Computed values

| compound | symmetry | case | method | remark | result |
|---|---|---|---|---|---|
| monoclinic LHO | #12 | - | PBEsol | - | Hill shear modulus 24.71 GPa; VRH-averaged elastic modulus E 68.78 GPa; ω_max(Γ) of the simulation cell 789.0 cm^-1; Hill-averaged Poisson ratio 0.392; longitudinal acoustic velocity (polycrystalline average) 4.676 km s⁻¹; polycrystalline transverse sound velocity 1.973 km s⁻¹ |
| orthorhombic SnHf₂SiO₈ | #65 | - | SG4 | - | calculated energy band gap 1.89 eV |
| Tl2HgSiSe4 | I-42m | +1.5% biaxial strain in the (100) plane | r²SCAN | without LO-TO splitting | highest phonon wavenumber at q = 0 (without LO–TO splitting) 394 cm^-1 |
| orthorhombic elemental tin | #69 | - | SCAN | - | near-Fermi-level density of states (DOS, window half-width ≈ 0.4 eV) 0.513 states/eV per atom |
| orthorhombic LaBrI₂ | #63 | - | r2SCAN+D3(BJ) | without LO-TO splitting | highest phonon wavenumber at q = 0 (without LO–TO splitting) 163 cm^-1 |
| Au2AgNiIn2 | C2 | - | LDA | - | V/N 17.2 Å3/atom |
| tetragonal In₂SnS | #122 | (001) in-plane biaxial strain of -0.75% | PBEsol | - | V/N 30.3 Å3/atom |
| tetragonal Cs₂Li₄Br₅Cl | #121 | +1.2% [100]/[001] shear strain | PBEsol | without LO-TO splitting | highest phonon wavenumber at q = 0 (without LO–TO splitting) 377 cm^-1 |
| ScIn | P4/mmm | - | PET-MAD-S 1.6 (machine-learned potential) | - | V/N 22.2 Å3/atom |
| tetragonal AuHg₂GaS₄ | #121 | - | PET-OMat-S (machine-learned potential) | without LO-TO splitting | highest phonon wavenumber at q = 0 (without LO–TO splitting) 302 cm^-1 |
| orthorhombic WSi₃C₄ | #38 | - | r²SCAN | without LO-TO splitting | highest phonon wavenumber at q = 0 (without LO–TO splitting) 842 cm^-1 |
| trigonal RbPtO₆Br | #149 | - | PBEsol | - | calculated lowest direct bandgap 1.232 eV |